Calculated properties

[r²SCAN] Ir (space group Fm-3m), under a constant hydrostatic tension of 2 GPa, in shear on (111) along [11-2], other stresses relaxed, stress and strain counted from the hydrostatic state (remark: past the first instability in r2SCAN): interatomic distance of the Ir-Ir neighbours stretched most by the load at 12.2% strain in shear = 2.902 Å, interatomic distance of the Ir-Ir neighbours stretched most by the load at 14% strain in shear = 2.933 Å, interatomic distance of the Ir-Ir neighbours stretched most by the load at 15% strain in shear = 2.951 Å, interatomic distance of the Ir-Ir neighbours stretched most by the load at 17.5% strain in shear = 2.999 Å